Computed values

crystal; system; theory; remark; result
gaseous Ru(C7H9O2)3 (C7H9O2 has SMILES CC(=O)C1=C([O-])CCC1); from the crystal with space group P21/c, 4 formula units per primitive cell, hypothetical packing copied from the Al analogue; rev-vdW-DF2; -; "dipole moment 1.03 D; mean Ru-O bond length 2.008 Å"
gaseous triplet CuH(acac)I; acac: acetylacetonate; ωB97X-D3(BJ); "a species has a lower, rearranged form; a species is a high-lying triplet, not what would really form"; dipole moment 6.16 D
gaseous IrI(CO)4; -; ωB97X-D3(BJ); -; dipole moment 3.29 D
gaseous Hf(CH3)2Cp(OH); -; ωB97X-D3(BJ); -; dipole moment 2.06 D
gaseous Hf(C9H16NO2)2(NEt2)2 (C9H16NO2 has SMILES COCCCN=C(C)C=C(C)[O-]); from the crystal with space group C2/c, Z = 2 per primitive cell, hypothetical packing taken from the Zr analogue; rev-vdW-DF2; -; "dipole moment 3.54 D; mean Hf-O bond length 2.069 Å; mean Hf-N bond length 2.215 Å"
gaseous triplet CuH(GeH3)Cl; -; ωB97X-D3(BJ); "a species has a lower, rearranged form; a species is a high-lying triplet, not what would really form"; dipole moment 3.65 D
gaseous Ru(NH2NH)Cl(CO)3; -; ωB97X-D3(BJ); -; dipole moment 3.69 D
gaseous GeH2FSiF3; -; ωB97X-D3(BJ); -; dipole moment 2.21 D
gaseous Pt(MeCp)(CH3)Cl2; -; ωB97X-D3(BJ); -; dipole moment 7.62 D
gaseous Mn(C10H27Si3)(C9H21Si2) (C10H27Si3 has SMILES C[Si](C)(C)[C-]([Si](C)(C)C)[Si](C)(C)C, C9H21Si2 has SMILES C[Si](C)(C)C=C[CH-][Si](C)(C)C); from the crystal with space group P-1, 2 formula units per primitive cell; rev-vdW-DF2; -; "dipole moment 1.15 D; lowest harmonic wavenumber 24 cm-1; mean Mn-C bond length 2.216 Å"
gaseous Cr(C6H6); name: (benzene)chromium; ωB97M-V without VV10//ωB97X-D3(BJ); -; dipole moment 4.25 D
gaseous MoO(SiHCl2)F3; -; ωB97X-D3(BJ); -; dipole moment 1.06 D
gaseous Hf(OSiH2OSiH2OSiH2(cyclo[C(CH3)CHCHCHCH]))(CH3O)(MeCp)(CH3); -; ωB97X-D3(BJ); -; dipole moment 2.61 D
gaseous MgC12H20N2, the monomer of Mg2(C8H11N2)2(tBu)2 (C8H11N2 has SMILES CC(C)N=Cc1ccc[n-]1); from the solid, SG P-1, 1 formula unit in the primitive cell; rev-vdW-DF2; -; "dipole moment 3.47 D; lowest harmonic wavenumber 15 cm-1"
gaseous Ni(CH3S)Cp; -; ωB97X-D3(BJ); -; dipole moment 2.46 D
gaseous Cr(C17H23)2 (C17H23 has SMILES CC(C)(C)c1c[c-](C(C)(C)C)c2ccccc12); from the crystal with space group P21/c, Z = 4 per primitive cell; rev-vdW-DF2; -; "dipole moment 0.14 D; mean Cr-C bond length 2.196 Å"
gaseous V(CH3N(CH3)NH)Cl3; -; ωB97X-D3(BJ); -; dipole moment 7.02 D
gaseous Si(OMe)3(Me-amd); name: (N,N'-dimethylacetamidinato)trimethoxysilane; ωB97M-V without VV10//ωB97X-D3(BJ); -; dipole moment 2.65 D
gaseous WBr3F2; -; ωB97X-D3(BJ); -; dipole moment 0.48 D
gaseous Ru(Me-amd)2(C2H5)I(CO); Me-amd: N,N'-dimethylacetamidinate; ωB97X-D3(BJ); -; dipole moment 5.63 D
gaseous RhH(SiHCl2)(hfac)(CO); hfac: hexafluoroacetylacetonate; ωB97X-D3(BJ); -; dipole moment 1.47 D
gaseous Y(NEtMe)2(OH); name: bis(ethylmethylamido)(hydroxo)yttrium; ωB97M-V without VV10//ωB97X-D3(BJ); -; dipole moment 0.69 D
gaseous Sc(CH3NC(CH3)NCH2)Cp2; -; ωB97X-D3(BJ); -; dipole moment 2.04 D
gaseous Mn(C4H11NO)(acac)2 (C4H11NO has SMILES CN(C)CCO); from the crystal with space group P-1, Z = 2 per primitive cell; rev-vdW-DF2; -; "dipole moment 2.41 D; lowest harmonic wavenumber 14 cm-1; mean Mn-O bond length 2.174 Å; mean Mn-N bond length 2.354 Å"